Computed values

With SG4, we obtain for orthorhombic V₃Mn₃Ge₂ (Pmm2) an electronic density of states near the Fermi level (within about 0.2 eV) of 0.793 states/eV per atom.
With DFT-r2SCAN, we obtain for AgScSe2 (P42/m) a direction-averaged hole mass mh (harmonic mean) of 1.261 m₀, a VRH shear modulus G of 3.86 GPa, a polycrystalline Young's modulus (Hill) of 10.49 GPa, an elastic stiffness c11 of 19.56 GPa and an elastic stiffness c12 of 9.33 GPa.
Calculations on Nb2CO2 (R-3m) with rev-vdW-DF2 yield an E_f of -1.81 eV atom⁻¹.
Calculations on monoclinic Mg₄ZnCdO₆ (C2) (uniaxial strain ε = +2% along [010]) with DFT-HSE06 yield a calculated VBM–CBM gap of 3.64 eV.